| Compound | Space group | System | Theory | Remark | Result |
|---|---|---|---|---|---|
| molybdenum (Mo) | Im-3m, No. 229 | under a constant hydrostatic pressure of 4 GPa, in tension along [100], other stresses relaxed, stress and strain counted from the hydrostatic state | r2SCAN | - | true stress at 15% tensile strain 31.6 GPa |
| gallium monoarsenide (GaAs) | F-43m, No. 216 | periodically ordered alloy containing 1 Be_Ga per 8 Ga lattice sites, neutral Ga7BeAs8 cell of symmetry F-43m, in tension along [111], other stresses relaxed | r2SCAN | - | true stress at 1% tensile strain 1.24 GPa; true stress at 2.5% tensile strain 3.01 GPa; true stress at 5% tensile strain 5.90 GPa; true stress at 7.5% tensile strain 8.51 GPa; true stress at 10% tensile strain 10.8 GPa; true stress at 12.5% tensile strain 12.5 GPa |
| NiAl | Pm-3m | in tension along [111], other stresses relaxed | RPBE | past the first instability in r2SCAN | true stress at 30% tensile strain 19.6 GPa |
| GaN | P63mc | wurtzite structure, in tension along [10-11], other stresses relaxed | RPBE | - | true stress at 1% tensile strain 2.31 GPa; true stress at 2.5% tensile strain 5.72 GPa; true stress at 5% tensile strain 11.4 GPa; true stress at 7.5% tensile strain 16.6 GPa; true stress at 10% tensile strain 21.4 GPa; true stress at 12.5% tensile strain 25.4 GPa |